Computed values

At the r2SCAN+D3(BJ) level, NaLaSe2 (R-3m) shows a static dielectric constant of 13.4.